Calculated properties

With HSE, we obtain for tetragonal Cl2 Cr1 F4 La1 (I4/mmm) (spins ferromagnetic) a theoretical energy band gap of 4.07 eV.

Calculations on triclinic Bi2 F12 Pd1 (P-1) with rev-vdW-DF2 yield a volume of 13.4 Å³ per atom.

With GGA-PBEsol, we obtain for rhombohedral Mg1 S6 Se1 Zn6 (R3m) a directionally averaged hole effective mass (harmonic mean) of 0.417 m0.

With optB86b-vdW, we obtain for C10H2CuF12O4 (P-1) (at 2 GPa) a total magnetic moment per atom of 0.03 μB per atom.

With PET-OMAD-S (machine-learned potential), we obtain for gamma-brass Cu9In4 (at 5 GPa) a frequency of the lowest Γ-point optical mode (negative values denote imaginary frequencies) of 29.43 1/cm.

Calculations on tetragonal Ga4 Sb1 Se3 (I4/mmm) with mBEEF yield an electronic density of states near the Fermi level (within about 0.2 eV) of 0.331 states/eV per atom.

With r²SCAN, we obtain for beta-TaNO (at 15 GPa) (remark: doubtful) a directionally averaged hole effective mass (harmonic mean) of 1.338 m0.

Calculations on monoclinic Al1 Hf1 N6 Zr4 (C2/m) with PET-OMAD-S (machine-learned potential) yield a volume of 12.6 Å³ per atom.

With GGA-PBEsol, we obtain for monoclinic As3 Ga4 N1 (Cm) (at 2.5 GPa) a volume of 18.9 Å³ per atom.

With r2SCAN+rVV10, we obtain for Mo2FeTe4 (P-1) (remark: doubtful: the gap is so narrow that the bands may be crossed or inverted) a theoretical minimum direct band gap of 0.076 eV.

With evGW@r2SCAN, we obtain for monoclinic Ca1 Pb2 Sr1 Te4 (P2/m) a theoretical energy band gap of 2.39 eV.

With PET-OMat-S (machine-learned potential), we obtain for CoAgSb6 (R-3) a frequency of the lowest Γ-point optical mode (negative values denote imaginary frequencies) of 35.47 1/cm.

Calculations on rhombohedral Li6 Si1 (R-3m) with DFT-LDA yield a ΔHf of -0.19 eV per atom.

Calculations on rhombohedral Sn4 Te5 Zn1 (R-3m) with r²SCAN yield an electronic density of states near the Fermi level (within about 0.2 eV) of 0.125 states/eV per atom.

With GGA-PBEsol, we obtain for tetragonal Al1 C1 Co1 Fe2 (P4/mmm) a ΔHf of -0.26 eV per atom.

Calculations on rhombohedral C2 K2 Mg1 O6 (R-3m) with DFT-LDA (remark: doubtful: it includes the strain energy of another functional's geometry) yield a ΔHf of -2.19 eV per atom.

Calculations on hexagonal Rh2 Ru1 Sn3 U3 (P-6) (+0.5% biaxial strain in the (0001) plane) with GGA-PBEsol yield an electronic density of states near the Fermi level (within about 0.2 eV) of 1.857 states/eV per atom, a spin polarization around the Fermi energy of 86.57 %, a highest spin moment of any atom of 1.842 μB, a strain energy of 0.541 meV atom⁻¹ and an average in-plane normal stress (+ tensile, − compressive) of 0.782 GPa.

With SCAN, we obtain for cubic Cu1 In1 Ir1 Ta1 (F-43m) a directionally averaged hole effective mass (harmonic mean) of 0.710 m0.

Calculations on K3SbO4 (P-43n) (on the lattice of Ag3SbO4) with DFT-LDA yield a theoretical energy band gap of 3.23 eV.

Calculations on tetragonal Al4 Co1 Ni1 Ru2 (P4mm) with GGA-PBEsol yield a ΔHf of -0.64 eV per atom.

With r²SCAN, we obtain for trigonal Al1 As2 Ga2 P1 (P3m1) (at 3 GPa) an a-axis lattice constant of 3.912 angstrom, a unit cell dimension c of 19.18 angstrom, a calculated density of 4.537 g/cc, a ⟨dNN⟩ of 2.379 angstrom and an average of the 4 shortest interatomic distances from the Ga site of 2.396 angstrom.

Calculations on monoclinic Br4 Pb1 Tl2 (C2/m) (-3.6% uniaxial strain along [100], other dimensions held) with GLLB-SC yield a theoretical minimum direct band gap of 3.766 eV.

Calculations on In2Al3AsP4 (R3m) (+1.6% biaxial strain in the (0001) plane, other dimensions held) with r²SCAN yield a directionally averaged hole effective mass (harmonic mean) of 0.289 m0, a strain energy of 6.699 meV atom⁻¹ and an average in-plane normal stress (+ tensile, − compressive) of 2.818 GPa.

Calculations on orthorhombic Co4 Mo1 Rh1 Ru1 Ta1 (Amm2) (+3% uniaxial strain along [100]) with r²SCAN yield an a-axis lattice constant of 4.303 angstrom, a lattice constant b of 5.214 angstrom, a unit cell dimension c of 8.979 angstrom, a calculated density of 11.81 g/cc, a ⟨dNN⟩ of 2.519 angstrom and a smallest first-neighbour distance of molybdenum of 2.533 angstrom.

Calculations on Li4CdN2 (C2/m) (+2.4% biaxial strain in the (0001) plane) with HSE yield a theoretical minimum direct band gap of 2.527 eV, a directionally averaged hole effective mass (harmonic mean) of 1.108 m0 and a median of the optical transition energies of 5.025 eV.

With GGA-PBEsol, we obtain for orthorhombic Ta11 W1 (Cmmm) an electronic density of states near the Fermi level (within about 0.4 eV) of 1.211 states/eV per atom.

With r2SCANh, we obtain for rhombohedral Al2 Ca3 S5 Se1 (R3) a theoretical minimum direct band gap of 3.190 eV.

With GGA-PBEsol, we obtain for tetragonal Ir6 Mn1 Ru1 (P4/mmm) an electronic density of states near the Fermi level (within about 0.4 eV) of 0.904 states/eV per atom and a highest spin moment of any atom of 2.537 μB.

With HSE, we obtain for monoclinic Bi2 Pt1 (C2/m) a theoretical energy band gap of 0.00 eV. As measured, Bi2 Pt1 (β, Pa-3) has a band gap of 0 eV (a metal, no gap).

With GGA-PBEsol, we obtain for rhombohedral Cd2 Mg2 Se5 Zn1 (R3m) a ΔHf of -0.75 eV per atom.

Calculations on SiN2 (Pa-3) (+1.2% uniaxial strain along [001]) with mBEEF (remark: doubtful) yield a directionally averaged hole effective mass (harmonic mean) of 0.708 m0.

Calculations on MnS2 (P63mc) (-2.4% biaxial strain in the (0001) plane) with optPBE-vdW yield an electronic density of states near the Fermi level (within about 0.2 eV) of 0.405 states/eV per atom, a spin polarization around the Fermi energy of -20.61 %, a highest spin moment of any atom of 2.758 μB and an average in-plane normal stress (+ tensile, − compressive) of -2.353 GPa. When unstrained MnS2 (Pa-3) is measured, the ordered moment is 5 μB (for Mn, 4.2 K).